| Compound | Symmetry | Case | Theory | Remark | Result |
|---|---|---|---|---|---|
| bare Si(100), with buckled dimers (p(2×2)) | - | etch step CF3I(g) → CF3 (on 1 Si) + I (on 1 Si) (CF3I breaking its C-I bond), 1.18 nm² cell | r²SCAN+rVV10 | - | iodine–carbon separation in the transition state for the bond that breaks 2.69 Å |
| CF2 on AlN(0001), top Al atoms three-quarters OH-terminated and one-quarter H2O-terminated | - | molecular adsorption, coverage 1.00 nm⁻² | ωB97M-V//r²SCAN+rVV10 | not checked against measurements; the slab has an unscreened polarization field; the surface is metastable, as it has a lower form; at best metastable, as a reacted form is lower in r2SCAN+rVV10 | adsorption energy (negative if bound) -0.26 eV |
| ordered Hf0.5Zr0.5O2 | P2_1 | Au_{i}, atomically ordered alloy | r²SCAN with HSE06 band edges | a lower state may be missing; the carriers may be the host's own; a charge may not be stable; a further charge may be stable | maximum stable charge state 4 e |
| one Se guest atom on free-standing monolayer h-BN containing a four-atom pore (one N site and its three neighbours) whose 6 rim atoms each bear one H | - | - | HSE06-D3(BJ) on r²SCAN+rVV10 geometries | r2SCAN+rVV10 missed the one such barrier measured; partly strain, at r2SCAN+rVV10's lattice constant | E_TS for permeation (relative to the free atom) 0.95 eV; penetration TS energy referenced to an adatom on the defect-free sheet 1.43 eV |
| GeH2(OH)2 + H2O → GeH(OH)3 + H2 (gas-phase protonolysis) | - | - | ωB97X-D3(BJ) | - | Ge-O bond length in the first product (bond formed by the reaction) 1.76 Å; MBO of the newly formed Ge–O bond in product 1 1.10; q_Ge (Hirshfeld, product 1) 0.57 e; length of the new H-H bond in the second product 0.76 Å; Mayer bond order (MBO) of the H–H bond formed in the second product 1.00 |
| (100) LiF surface | - | ligand transfer F* + SiBr4 → Br* + SiFBr3, which hands Br to a top Li atom (originally bonded to 5 F), A = 1.18 nm² per surface cell | r²SCAN+rVV10 | this method missed its lab check on barriers; the saddle may be that of another motion | activation barrier relative to the adsorbed state 0.90 eV; transition-state energy relative to the separated reactants 0.45 eV; reverse activation energy from the adsorbed products 1.18 eV; effective activation energy E_a,eff (largest uphill climb from any state to a later one, desorption included) 0.90 eV |
| initially bare rutile GeO2(110) surface at HF coverage of 0.9 nm⁻² | - | A = 1.07 nm² per surface cell | r²SCAN+rVV10 | from a provisional projection; sensitive to the slab's thickness | average ICOHP of the H-O bonds for added H coordinated to 1 O -9.12 eV; mean H-O bond order (ICOBI) for added H bonded to 1 O 0.75 |
| extra platinum atom in fluorosilicate glass (SiOF) with F content of 7% | - | energetically preferred site of each cell, arithmetic mean over cells | r²SCAN | not checked against measurements; the glass is a bond-switching model | double donor level (2+/+) above E_v 0.95 eV; donor level (+/0) above E_v 2.30 eV; acceptor level (0/-) above E_v 4.94 eV |